{"formula": "Co3ZrO5", "sg": "Pc", "xc": "r²SCAN+U+rVV10", "net magnetic moment μ [μB per atom]": 0.00}
{"formula": "GaSe", "sg": "Iba2, #45", "xc": "r²SCAN+rVV10", "net magnetic moment μ [μB per atom]": 0.00}
{"formula": "Mo3Co4Si5", "sg": "Pmm2, #25", "xc": "r2SCAN", "average volume per atom [Å^3/atom]": 11.9}
{"formula": "GeSe3", "sg": "P21/c, #14", "xc": "r²SCAN+rVV10", "density [g/cm3]": 4.66, "energy relative to the most stable decomposition products [meV/atom]": 25, "cohesive energy Ec [eV/atom]": 3.24, "measured": "GeSe3 (amorphous): density 4.355 g/cm³ (293 K)"}
{"formula": "Li7Fe4Co4As8", "sg": "Pmm2", "xc": "r2SCAN", "computed band gap [eV]": 0.00}
{"formula": "SrC3", "sg": "Immm, #71", "xc": "r²SCAN+rVV10", "net magnetic moment μ [μB per atom]": 0.00}
{"formula": "LiCo2O4", "sg": "C2/c, #15", "case": "double counting: following, bands: pbesol, kelvin: 600", "xc": "PBEsol+DMFT at 600 K, paramagnetic", "largest PM-state long-lived site magnetic moment along one axis calculated with DMFT [Bohr magnetons]": 1.03, "highest DMFT-calculated instantaneous local moment along the quantization axis [Bohr magnetons]": 1.54}
{"formula": "ordered In0.5Al1.5O3", "sg": "C2/c, #15", "xc": "r2SCAN", "formation energy from the elements [eV/atom]": -2.91}